trigonal ordered In$_{0.5}$Al$_{1.5}$Te$_3$ (P3$_2$) by G0W0 with spin-orbit coupling -> calculated band gap E$_g$ 1.96 eV
monoclinic LiZn$_5$Ti$_{12}$O$_{30}$ (Cm) by r2SCAN meta-GGA -> cell volume per atom 11.4 Å3/atom
hexagonal CoNi$_5$Ge$_3$ (10-11) (P6$_3$/mcm) by r2SCAN meta-GGA -> surface energy γ 1.77 J m⁻²
TbYB4 (P6/mmm), (10-12) surface by r²SCAN+rVV10 -> WF 3.27 eV